Task: estimate the RPBE at r²SCAN's lattice result for the Pt–B complex (Pt_Si–B_Si) in silicon (charge -1, Cs symmetry, local vibrational mode: the highest of 3, mainly a stretch of Si-B).
Answer: harmonic frequency calculated in the 64-atom host supercell with one k-point 712 cm⁻¹